First-principles data

[DFT-r2SCAN] O vacancy with added H and NH2 near the interface of SiO2 on Si(001) (model 2), Si side of interface 1, d = 0.8 Å (remark: one site in one model; this method missed its lab check): Si-H bond length (charge state 0) = 1.514 Å, harmonic Si-H stretch wavenumber (charge state 0) = 2013 cm-1, anharmonic Si-H stretch wavenumber (charge state 0) = 1932 cm-1, harmonic Si-D stretch wavenumber (charge state 0) = 1449 cm-1, anharmonic Si-D stretch wavenumber (charge state 0) = 1406 cm-1